First-principles data

EAM (force field) predicts that WCo3PtNi3 (P-4m2) (-2% uniaxial strain along [110]) has a strain-induced change in total energy of 1.507 meV atom⁻¹ and a σ_uniaxial (tensile > 0) of -2.230 GPa.